{"compound": "CrCoPt2", "space_group": "P4/mmm", "system": "Ir substituting for Co, 1 in 8", "method": "SevenNet-l3i5 (machine-learned potential)", "substitution energy [eV]": -0.18}
{"compound": "ScZr₃Sn₂", "space_group": "P-4m2", "system": "neutral Cᵢ, 24-atom cell", "method": "DFT-r2SCAN", "largest shift of a host atom [Å]": 0.063}
{"compound": "MgSc3Fe2", "space_group": "P4/mmm", "system": "(110) surface, 11.0 Å film", "method": "SevenNet-0 (machine-learned potential)", "surface energy [J/m2]": 0.99}
{"compound": "SrMg₆Ga₂", "space_group": "P4/mmm", "system": "neutral V_Mg (site 3 of 3), 36-atom cell, from the pure elements", "method": "DFT-PBEsol", "formation energy [eV]": 1.27}
{"compound": "SrWO₄", "space_group": "C2/c", "system": "Ge_W, 1 in 4", "method": "DFT-r2SCAN", "lattice constant a [Å]": 7.669, "lattice constant b [Å]": 11.92, "lattice constant c [Å]": 5.419, "mean distance from the doped site to its 4 nearest neighbours [Å]": 1.770, "change in volume per atom [%]": -0.684}
{"compound": "Sr₂Sn (001)", "space_group": "Pnma", "system": "20.0 Å film", "method": "DFT-PBEsol", "surface energy [J/m2]": 0.58}
{"compound": "Sn₃Pb₃O₈", "space_group": "Pm", "method": "DFT-HSE06", "onset of strong absorption (10 per μm) [eV]": 2.232, "reflectance at 589 nm [%]": 21.95, "refractive index at 589 nm": 2.730, "extinction coefficient at 589 nm": 0.280, "refractive index at 193 nm": 2.337, "extinction coefficient at 193 nm": 1.311}
{"compound": "V₅Sb₄ (110)", "space_group": "I4/m", "system": "13.8 Å film", "method": "DFT-PBEsol", "theoretical band gap [eV]": 0.00}
{"compound": "Ni₂AgSn", "system": "(100)-oriented film, about 9 Å thick ({0001} on the underlying hexagonal axes)", "method": "WC", "theoretical band gap [eV]": 0.00}
{"compound": "Zn₃S₂Se", "space_group": "P3m1", "method": "DFT-r2SCAN", "lattice constant a [Å]": 3.874, "lattice constant c [Å]": 9.497}
{"compound": "PdPtCu₅", "space_group": "Cm", "method": "DFT-HSE06", "theoretical band gap [eV]": 0.00}
{"compound": "Li2CaMgCl6", "space_group": "R3", "system": "Zn substituting for Mg, 1 in 4", "method": "DFT-r2SCAN", "lattice constant a [Å]": 6.470, "lattice constant c [Å]": 17.83, "mean distance from the doped site to its 6 nearest neighbours [Å]": 2.484, "change in volume per atom [%]": -0.460}
{"compound": "NbW₂C₃", "space_group": "P-6m2", "system": "S_C (next to 6 W), 1 in 12", "method": "DFT-HSE06", "density of states within about 0.4 eV of the Fermi level [states/eV per atom]": 0.246}
{"compound": "ilmenite-type CdSnO₃", "system": "vanadium incorporated on the tin sublattice, 1 in 8", "method": "DFT-PBEsol", "remark": "doubtful", "net spin moment of the cell [μB]": 0.481, "largest spin moment on one atom [μB]": 0.380}
{"compound": "HfZrGa6", "space_group": "P4/mmm", "method": "DFT-HSE06", "density of states within about 0.4 eV of the Fermi level [states/eV per atom]": 0.339}
{"compound": "Sn₃Ge₈Si₃", "space_group": "Cm", "system": "Al_Ge (site 5 of 8), 1 in 16", "method": "optB88-vdW", "remark": "doubtful: it includes the strain energy of another functional's geometry", "substitution energy [eV]": -0.18}